{"compound": "BaTi4O6", "space_group": "P4/mmm", "system": "neutral O vacancy (6-fold site), 33-atom cell", "method": "PBEsol+DMFT", "largest long-lived d-shell local moment in the paramagnetic state [μB]": 0.244, "max. instantaneous d moment [μB]": 1.457}
{"compound": "RhCoHgAl", "space_group": "F-43m, No. 216", "method": "PBEsol+DMFT", "largest long-lived d-shell local moment in the paramagnetic state [μB]": 0.489, "max. instantaneous d moment [μB]": 1.462, "QP mass enhancement": 1.824}
{"compound": "MgPdF4", "space_group": "Cmmm, No. 65", "system": "(010) face, 13.3-Å-thick slab", "method": "PBEsol+DMFT", "largest long-lived d-shell local moment in the paramagnetic state [μB]": 1.902, "max. instantaneous d moment [μB]": 1.928}
{"compound": "Ni8Si", "space_group": "I4/mmm", "system": "neutral Ni vacancy (next to 11 Ni and 1 Si), 27-atom cell", "method": "PBEsol+DMFT", "largest long-lived d-shell local moment in the paramagnetic state [μB]": 0.249, "max. instantaneous d moment [μB]": 1.030}
{"compound": "WMoCrC3", "space_group": "P3m1", "system": "neutral W-on-Mo antisite, 24-atom cell", "method": "PBEsol+DMFT", "largest long-lived d-shell local moment in the paramagnetic state [μB]": 0.082, "max. instantaneous d moment [μB]": 1.851}
{"compound": "Hf2MnIr", "space_group": "P4/mmm, No. 123", "system": "(110) face, 4.5-Å-thick slab", "method": "PBEsol+DMFT", "largest long-lived d-shell local moment in the paramagnetic state [μB]": 2.388, "max. instantaneous d moment [μB]": 2.918}
{"compound": "NbMn4In", "space_group": "F-43m, No. 216", "system": "Ge incorporated on the In sublattice, 1/4 substitution", "method": "PBEsol+DMFT", "largest long-lived d-shell local moment in the paramagnetic state [μB]": 0.969, "max. instantaneous d moment [μB]": 2.222}
{"compound": "PtNiCu2", "space_group": "I-4m2", "method": "PBEsol+DMFT", "largest long-lived d-shell local moment in the paramagnetic state [μB]": 0.373, "max. instantaneous d moment [μB]": 1.025}
{"compound": "NbW3Se7Te", "space_group": "P3m1, No. 156", "system": "neutral vacant Se site (site 3 of 7), 48-atom host supercell", "method": "PBEsol+DMFT", "largest long-lived d-shell local moment in the paramagnetic state [μB]": 0.236, "max. instantaneous d moment [μB]": 1.711}
{"compound": "IrCo2Al4", "space_group": "R-3m", "method": "PBEsol+DMFT", "largest long-lived d-shell local moment in the paramagnetic state [μB]": 0.184, "max. instantaneous d moment [μB]": 1.325, "QP mass enhancement": 1.305}
{"compound": "FePt5", "space_group": "P-62m, No. 189", "system": "(10-10) face, 4.1-Å-thick slab", "method": "PBEsol+DMFT", "largest long-lived d-shell local moment in the paramagnetic state [μB]": 3.006, "max. instantaneous d moment [μB]": 3.127}
{"compound": "Ni2CuAuTe8", "space_group": "C2/m", "method": "PBEsol+DMFT", "largest long-lived d-shell local moment in the paramagnetic state [μB]": 0.118, "max. instantaneous d moment [μB]": 1.023, "QP mass enhancement": 1.122}